Simulation summary

1. AgBr2 in P-1, #2: DFT-HSE06 theoretical direct band gap 0.43 eV